Simulation summary

## wurtzite AlN [P63mc], O on N's site next to Zn on Al's site, charge +1, spin 1/2, about Cs symmetry, nucleus: Al with 4 N at 1.87 to 1.91 Å, 1.91 Å from the atom with the most spin, mean of 2 alike
PBEsol on HSE06 geometries results
remark: the isotropic part lacks core polarization
isotropic hyperfine parameter a for ²⁷Al: -12.6 MHz
b(²⁷Al) = (A_∥ − A_iso)/2: 0.41 MHz

## sapphire (Al2O3), point defect Be_Al, charge 0, spin 1/2, about C1 symmetry, nucleus: Al with 6 O at 1.86 to 2.00 Å, 2.0 Å from the atom with the most spin
PBEsol on HSE06 geometries results
remark: the isotropic part lacks core polarization
isotropic hyperfine parameter a for ²⁷Al: -11.2 MHz
b(²⁷Al) = (A_∥ − A_iso)/2: 0.47 MHz